DFT results

BaFeH₇Na [Pmn2₁, No. 31]
functional: PBEsol
volume: 11.1 Å³ per atom

Na3Ir4As4 [I-43m]
functional: r²SCAN
volume: 19.3 Å³ per atom